{"compound": "Ga2Ge7", "space_group": "Pmna", "method": "r2SCAN", "magnetic moment per atom [μ_B/atom]": 0.00}
{"compound": "Mn3Co6Ge2P", "space_group": "Immm", "method": "r2SCAN", "magnetic moment per atom [μ_B/atom]": 1.33}
{"compound": "Mn3C2", "space_group": "Cmcm", "method": "r2SCAN", "magnetic moment per atom [μ_B/atom]": 1.42}
{"compound": "NiAu2ZrO4", "space_group": "Pm", "method": "r2SCAN+U", "remark": "the magnetic order is undecided", "magnetic moment per atom [μ_B/atom]": 0.16}
{"compound": "NiIn2O5", "space_group": "Pnma", "method": "r2SCAN+U", "magnetic moment per atom [μ_B/atom]": 0.00}
{"compound": "FeSnO(BO3)", "space_group": "Pnma", "method": "r2SCAN+U+rVV10", "magnetic moment per atom [μ_B/atom]": 0.00}
{"compound": "Li2Cu2O3", "space_group": "P-1", "method": "r2SCAN+U", "remark": "the magnetic order is undecided", "magnetic moment per atom [μ_B/atom]": 0.00}
{"compound": "Li4Pm2TlAl", "space_group": "R-3m", "method": "r2SCAN", "remark": "4f moments left out", "magnetic moment per atom [μ_B/atom]": 0.00}
{"compound": "Ni3Mo5N8", "space_group": "P63/mmc", "method": "r2SCAN", "magnetic moment per atom [μ_B/atom]": 0.00}
{"compound": "FeCoRhSbAs4", "space_group": "P2_1/c", "method": "r2SCAN+rVV10", "magnetic moment per atom [μ_B/atom]": 0.00}
{"compound": "CrVO4", "space_group": "Cc", "method": "HSE06", "magnetic moment per atom [μ_B/atom]": 0.50}
{"compound": "Hf2MnAl3", "space_group": "R-3m", "method": "r2SCAN", "magnetic moment per atom [μ_B/atom]": 0.42}
{"compound": "beta-tantalum oxynitride", "method": "B3LYP", "magnetic moment per atom [μ_B/atom]": 0.00}
{"compound": "Ca2Ru3O8", "space_group": "C2/m", "method": "r2SCAN", "magnetic moment per atom [μ_B/atom]": 0.00}
{"compound": "SrInRuO5", "space_group": "C2/m", "method": "r2SCAN", "magnetic moment per atom [μ_B/atom]": 0.00}
{"compound": "MnCo2Al3", "space_group": "P-3m1", "method": "r2SCAN", "magnetic moment per atom [μ_B/atom]": 0.77}